DFT results

AsTeI [P2₁/m, no. 11], gap: HSE06, wavelength: 589, thickness: 500; r²SCAN+D4 with independent particles and HSE06's gap, at long wavelengths; zero-frequency IPA refractive index n(0) 3.69; static birefringence Δn (IPA) 0.592
GaS [C2/m, no. 12], gap: HSE06, wavelength: 589, thickness: 500; r²SCAN+rVV10 with independent particles and HSE06's gap, at long wavelengths; zero-frequency IPA refractive index n(0) 2.44; static birefringence Δn (IPA) 0.200; vs measured: GaS (P63/mmc): refractive index = 2.715 (at 633 nm)
MoW₂Rb₆O₁₂ [C2/m, no. 12], gap: HSE06, wavelength: 500, thickness: 500; r²SCAN with independent particles and HSE06's gap, at long wavelengths; zero-frequency IPA refractive index n(0) 1.71; static birefringence Δn (IPA) 0.015
LuAs2P3 [P21/m], gap: G0W0, wavelength: 1064, thickness: 500; r²SCAN with independent particles and G0W0's gap, at long wavelengths; zero-frequency IPA refractive index n(0) 3.54; static birefringence Δn (IPA) 0.291
Sn₄BaLi₄Te₇ [P-3m1, no. 164], gap: HSE06, wavelength: 589, thickness: 30; r²SCAN with independent particles and HSE06's gap, at long wavelengths; zero-frequency IPA refractive index n(0) 3.66; static birefringence Δn (IPA) 0.229